First-principles data

r2SCAN gives FePb in P6/mmm, no. 191 (parallel spin configuration) a magnetic moment per atom of 1.35 μB per atom.
PBEsol gives Ni$_8$CuAu$_3$ in P$\bar{6}$m2, no. 187 (under 6 GPa) (remark: doubtful) a magnetic moment per atom of 0.24 μB per atom.
SCAN gives RbCoF$_3$ (rubidium cobalt fluoride) in P4/mmm, no. 123 a magnetic moment per atom of 0.00 μB per atom.
rSCAN gives K$_2$VFCl$_4$ in P4/mmm, no. 123 a magnetic moment per atom of 0.25 μB per atom.
HSE06 gives Fe$_2$Rh$_3$Pt$_2$ in C2/m, no. 12 (same cell size and shape as Ir$_2$Rh$_3$Pt$_2$) a magnetic moment per atom of 1.50 μB per atom.
HSE06 predicts that SnB$_2$VO$_6$ in R$\bar{3}$, no. 148 (-2.4% [0001] uniaxial strain, lateral dimensions fixed) has a magnetic moment per atom of 0.10 μB per atom.
AM05 predicts that Ru$_2$CoAl$_2$ in I4/mmm, no. 139 has a magnetic moment per atom of 0.54 μB per atom.
r2SCAN predicts that Ba$_2$Cr$_4$As$_4$N in Pmmm, no. 47 (ferromagnetic configuration) has a magnetic moment per atom of 0.96 μB per atom.